Calculations on Sc2AuTl (P4/mmm) with HSE yield a calculated E_gap of 0.00 eV.
With B1WC, we obtain for ordered Sn0.45Ge0.15Si0.4 (C2) a calculated E_gap of 0.48 eV.
Calculations on RuO4 (C2/c) with MN12-SX yield a calculated E_gap of 3.71 eV.
Calculations on ordered K0.5Rb0.5SeO4F (P1) (-2% (010) biaxial strain) with HSE yield a calculated E_gap of 5.68 eV.
With r2SCAN-L, we obtain for TiCu2Al (P63/mmc) (-1.5% biaxial strain in the (0001) plane) a calculated E_gap of 0.00 eV.
Calculations on ScSb (P213) with GGA-PBEsol (remark: doubtful: the gap is so narrow that the bands may be crossed or inverted) yield a calculated E_gap of 0.02 eV.
Calculations on ordered Ge1.5Si1.5C (Pm) (+0.5% (001) biaxial strain) with AM05 yield a calculated E_gap of 0.00 eV.
With r2SCAN+SOC, we obtain for NbMo2Pt2Ga6 (Cm) a calculated E_gap of 0.00 eV.
Calculations on Ag2CdSiSe2Te2 (Fmm2) with sX-LDA yield a calculated E_gap of 0.58 eV.
Calculations on LiFeC2O6 (R-3) with HSEsol (remark: not the ground state) yield a calculated E_gap of 3.30 eV.
With PBE0, we obtain for orthorhombic SrZrO3 (Pnma) (+2% (100) biaxial strain) a calculated E_gap of 5.87 eV.
Calculations on Sc2Se3 (Pnma) with HSE yield a calculated E_gap of 0.94 eV. As measured, Sc2Se3 (Fddd) has a band gap of 2.13 eV.